First-principles data

ZnMo$_2$O$_7$ (space group C2) by HSE06 → calculated direct band gap 3.51 eV
ScNb$_2$N$_3$ (space group C2/m), NSP calculation by r2SCAN → formation enthalpy -1.51 eV per atom